Computed values

1. monoclinic Sn5BaTe6 (C2/m): r2SCAN+rVV10 elastic stiffness constant C44 39.2 GPa, elastic stiffness constant C55 40.1 GPa, elastic stiffness constant C66 22.5 GPa, elastic stiffness constant C15 -22.3 GPa, elastic stiffness constant C25 22.1 GPa, elastic stiffness constant C35 -0.6 GPa
2. monoclinic Cu3TeS2 (C2/m): DFT-HSE06 calculated energy band gap 0.00 eV
3. monoclinic C13H13OP (Pc): r2SCAN+SOC spin splitting of the valence band 1 meV, conduction-electron spin splitting 0.00 meV
4. SrCo2V2O8 (I41cd): DFT-HSE06 calculated energy band gap 3.73 eV